| Compound | Space group | Theory | Formation energy [eV/atom] |
|---|---|---|---|
| HoCd2 | P6/mmm | r2SCAN | -0.4 |
| monoclinic scandium titanium nitride Sc₅TiN₆ | C2/m | r2SCAN | -2.1 |